an isolated pair of neutral Y and Sn atoms, lowest electronic state found, spin-unrestricted / scalar-relativistic r2SCAN / ⟨S**2⟩ at r = 1.3 Å: 0.75 / ⟨S**2⟩ at r = 1.4 Å: 0.76 / ⟨S**2⟩ at r = 1.5 Å: 0.76 / ⟨S**2⟩ at r = 1.6 Å: 0.76 / ⟨S**2⟩ at r = 1.8 Å: 0.76 / ⟨S**2⟩ at r = 2 Å: 0.77
isolated neutral S–Bi diatomic system, lowest-energy spin-unrestricted solution found / scalar-relativistic r2SCAN / ⟨S**2⟩ at r = 0.3 Å: 0.75 / ⟨S**2⟩ at r = 0.35 Å: 0.75 / ⟨S**2⟩ at r = 0.4 Å: 0.75 / ⟨S**2⟩ at r = 0.45 Å: 0.77 / ⟨S**2⟩ at r = 0.5 Å: 3.77 / ⟨S**2⟩ at r = 0.6 Å: 3.76
isolated neutral Cu–Tc diatomic system, lowest-energy spin-unrestricted solution found / scalar-relativistic r2SCAN / ⟨S**2⟩ at r = 0.3 Å: 2.01 / ⟨S**2⟩ at r = 0.35 Å: 2.01 / ⟨S**2⟩ at r = 0.4 Å: 0.00 / ⟨S**2⟩ at r = 0.45 Å: 0.00 / ⟨S**2⟩ at r = 0.5 Å: 2.01 / ⟨S**2⟩ at r = 0.6 Å: 2.02
isolated neutral Ga–Rh diatomic system, lowest-energy spin-unrestricted solution found / scalar-relativistic r2SCAN / ⟨S**2⟩ at r = 0.3 Å: 1.00 / ⟨S**2⟩ at r = 0.35 Å: 2.01 / ⟨S**2⟩ at r = 0.4 Å: 2.01 / ⟨S**2⟩ at r = 0.45 Å: 2.05 / ⟨S**2⟩ at r = 0.5 Å: 0.00 / ⟨S**2⟩ at r = 0.6 Å: 0.00
isolated neutral P–Ru diatomic system, lowest-energy spin-unrestricted solution found / scalar-relativistic r2SCAN / ⟨S**2⟩ at r = 0.2 Å: 0.78 / ⟨S**2⟩ at r = 0.25 Å: 0.79 / ⟨S**2⟩ at r = 0.3 Å: 0.81 / ⟨S**2⟩ at r = 0.35 Å: 3.76 / ⟨S**2⟩ at r = 0.4 Å: 3.75 / ⟨S**2⟩ at r = 0.45 Å: 3.75
isolated neutral Mn–Ta diatomic system, lowest-energy spin-unrestricted solution found / scalar-relativistic r2SCAN / ⟨S**2⟩ at r = 1.3 Å: 0.20 / ⟨S**2⟩ at r = 1.4 Å: 0.13 / ⟨S**2⟩ at r = 1.5 Å: 0.01 / ⟨S**2⟩ at r = 1.6 Å: 0.00 / ⟨S**2⟩ at r = 1.8 Å: 1.51 / ⟨S**2⟩ at r = 2 Å: 2.85
isolated neutral He–Cd diatomic system, lowest-energy spin-unrestricted solution found / scalar-relativistic r2SCAN / ⟨S**2⟩ at r = 1.3 Å: 0.00 / ⟨S**2⟩ at r = 1.4 Å: 0.00 / ⟨S**2⟩ at r = 1.5 Å: 0.00 / ⟨S**2⟩ at r = 1.6 Å: 0.00 / ⟨S**2⟩ at r = 1.8 Å: 0.00 / ⟨S**2⟩ at r = 2 Å: 0.00
isolated neutral Zr–Hg diatomic system, lowest-energy spin-unrestricted solution found / scalar-relativistic r2SCAN / ⟨S**2⟩ at r = 0.35 Å: 0.00 / ⟨S**2⟩ at r = 0.4 Å: 6.01 / ⟨S**2⟩ at r = 0.45 Å: 2.96 / ⟨S**2⟩ at r = 0.5 Å: 6.01 / ⟨S**2⟩ at r = 0.6 Å: 6.02 / ⟨S**2⟩ at r = 0.7 Å: 6.01
isolated neutral P–Cs diatomic system, lowest-energy spin-unrestricted solution found / scalar-relativistic r2SCAN / ⟨S**2⟩ at r = 1.2 Å: 0.00 / ⟨S**2⟩ at r = 1.3 Å: 0.00 / ⟨S**2⟩ at r = 1.4 Å: 0.00 / ⟨S**2⟩ at r = 1.5 Å: 0.00 / ⟨S**2⟩ at r = 1.6 Å: 0.00 / ⟨S**2⟩ at r = 1.8 Å: 0.00
isolated neutral Li–Hg diatomic system, lowest-energy spin-unrestricted solution found / scalar-relativistic r2SCAN / ⟨S**2⟩ at r = 0.125 Å: 3.75 / ⟨S**2⟩ at r = 0.15 Å: 3.75 / ⟨S**2⟩ at r = 0.2 Å: 3.75 / ⟨S**2⟩ at r = 0.25 Å: 3.75 / ⟨S**2⟩ at r = 0.3 Å: 3.75 / ⟨S**2⟩ at r = 0.35 Å: 0.76
an isolated pair of neutral F and Cl atoms, lowest electronic state found, spin-unrestricted / scalar-relativistic r2SCAN / ⟨S**2⟩ at r = 0.8 Å: 0.00 / ⟨S**2⟩ at r = 0.9 Å: 0.00 / ⟨S**2⟩ at r = 1 Å: 0.00 / ⟨S**2⟩ at r = 1.1 Å: 0.00 / ⟨S**2⟩ at r = 1.2 Å: 0.00 / ⟨S**2⟩ at r = 1.3 Å: 0.00
an isolated pair of neutral Mo and Tl atoms, lowest electronic state found, spin-unrestricted / scalar-relativistic r2SCAN / ⟨S**2⟩ at r = 2.6 Å: 8.87
isolated neutral Ne–Te diatomic system, lowest-energy spin-unrestricted solution found / scalar-relativistic r2SCAN / ⟨S**2⟩ at r = 0.2 Å: 2.00 / ⟨S**2⟩ at r = 0.25 Å: 2.00 / ⟨S**2⟩ at r = 0.3 Å: 2.00 / ⟨S**2⟩ at r = 0.35 Å: 0.00 / ⟨S**2⟩ at r = 0.4 Å: 0.00 / ⟨S**2⟩ at r = 0.45 Å: 0.00
isolated neutral Mg–Pd diatomic system, lowest-energy spin-unrestricted solution found / scalar-relativistic r2SCAN / ⟨S**2⟩ at r = 1.8 Å: 0.00 / ⟨S**2⟩ at r = 2 Å: 0.00 / ⟨S**2⟩ at r = 2.2 Å: 0.00
an isolated pair of neutral Ta and Au atoms, lowest electronic state found, spin-unrestricted / scalar-relativistic r2SCAN / ⟨S**2⟩ at r = 1.6 Å: 6.01 / ⟨S**2⟩ at r = 1.8 Å: 6.02 / ⟨S**2⟩ at r = 2 Å: 6.02 / ⟨S**2⟩ at r = 2.2 Å: 6.01
isolated neutral Si–S diatomic system, lowest-energy spin-unrestricted solution found / scalar-relativistic r2SCAN / ⟨S**2⟩ at r = 1.5 Å: 0.00 / ⟨S**2⟩ at r = 1.6 Å: 0.00
isolated neutral Ni–Ba diatomic system, lowest-energy spin-unrestricted solution found / scalar-relativistic r2SCAN / ⟨S**2⟩ at r = 0.7 Å: 2.00 / ⟨S**2⟩ at r = 0.8 Å: 0.00 / ⟨S**2⟩ at r = 0.9 Å: 0.00 / ⟨S**2⟩ at r = 1 Å: 0.00 / ⟨S**2⟩ at r = 1.1 Å: 0.00 / ⟨S**2⟩ at r = 1.2 Å: 0.00
isolated neutral Ca–In diatomic system, lowest-energy spin-unrestricted solution found / scalar-relativistic r2SCAN / ⟨S**2⟩ at r = 0.25 Å: 0.75 / ⟨S**2⟩ at r = 0.3 Å: 0.75 / ⟨S**2⟩ at r = 0.35 Å: 0.75 / ⟨S**2⟩ at r = 0.4 Å: 0.75 / ⟨S**2⟩ at r = 0.45 Å: 0.76 / ⟨S**2⟩ at r = 0.5 Å: 3.76
isolated neutral Ba–Tl diatomic system, lowest-energy spin-unrestricted solution found / scalar-relativistic r2SCAN / ⟨S**2⟩ at r = 0.4 Å: 0.75 / ⟨S**2⟩ at r = 0.45 Å: 0.75 / ⟨S**2⟩ at r = 0.5 Å: 0.75 / ⟨S**2⟩ at r = 0.6 Å: 0.75 / ⟨S**2⟩ at r = 0.7 Å: 8.76 / ⟨S**2⟩ at r = 0.8 Å: 3.87
isolated neutral Sc–Se diatomic system, lowest-energy spin-unrestricted solution found / scalar-relativistic r2SCAN / ⟨S**2⟩ at r = 0.25 Å: 0.75 / ⟨S**2⟩ at r = 0.3 Å: 0.76 / ⟨S**2⟩ at r = 0.35 Å: 0.76 / ⟨S**2⟩ at r = 0.4 Å: 0.75 / ⟨S**2⟩ at r = 0.45 Å: 0.75 / ⟨S**2⟩ at r = 0.5 Å: 0.76
an isolated pair of neutral Mo and Re atoms, lowest electronic state found, spin-unrestricted / scalar-relativistic r2SCAN / ⟨S**2⟩ at r = 0.8 Å: 3.75 / ⟨S**2⟩ at r = 0.9 Å: 1.03 / ⟨S**2⟩ at r = 1 Å: 0.94 / ⟨S**2⟩ at r = 1.1 Å: 0.93 / ⟨S**2⟩ at r = 1.2 Å: 0.76 / ⟨S**2⟩ at r = 1.3 Å: 0.75
isolated neutral Mo–Xe diatomic system, lowest-energy spin-unrestricted solution found / scalar-relativistic r2SCAN / ⟨S**2⟩ at r = 0.35 Å: 0.00 / ⟨S**2⟩ at r = 0.4 Å: 2.01 / ⟨S**2⟩ at r = 0.45 Å: 6.01 / ⟨S**2⟩ at r = 0.5 Å: 6.01 / ⟨S**2⟩ at r = 0.6 Å: 2.01 / ⟨S**2⟩ at r = 0.7 Å: 2.03
isolated neutral Be–Mo diatomic system, lowest-energy spin-unrestricted solution found / scalar-relativistic r2SCAN / ⟨S**2⟩ at r = 1.4 Å: 2.17 / ⟨S**2⟩ at r = 1.5 Å: 2.17 / ⟨S**2⟩ at r = 1.6 Å: 6.24 / ⟨S**2⟩ at r = 1.8 Å: 6.30 / ⟨S**2⟩ at r = 2 Å: 12.02 / ⟨S**2⟩ at r = 2.2 Å: 12.03
isolated neutral I–Ba diatomic system, lowest-energy spin-unrestricted solution found / scalar-relativistic r2SCAN / ⟨S**2⟩ at r = 0.35 Å: 3.76 / ⟨S**2⟩ at r = 0.4 Å: 0.75 / ⟨S**2⟩ at r = 0.45 Å: 0.75 / ⟨S**2⟩ at r = 0.5 Å: 0.75 / ⟨S**2⟩ at r = 0.6 Å: 3.76 / ⟨S**2⟩ at r = 0.7 Å: 0.75